{"compound": "ZrTi3P2Se4", "space_group": "Pm", "method": "r2SCAN+D3(BJ)", "enthalpy of formation [eV atom⁻¹]": -1.36}
{"compound": "C1 F1 N2 Y1", "space_group": "Cmcm", "method": "DFT (PBEsol)", "enthalpy of formation [eV atom⁻¹]": -1.74}